According to r2SCAN+rVV10, the reaction Bi(CH3)3(g) → Bi(CH3)2* + CH3* (dissociative adsorption; Bi(CH3)2 goes to the P atom and CH3 to the In atom) at two bonded surface atoms (bare In and bare P) on bare (110) face of InP (A_cell = 1.47 nm²) has a final-state Bi–P bond length (new bond) of 2.64 angstrom and a final-state C–In bond length (new bond) of 2.17 angstrom.